DFT results

We ran mBJ on RbNaZnSe2 [C2/c] (on the lattice of RbNaZnS2) and found that its calculated band gap E<sub>g</sub> is 3.94 eV.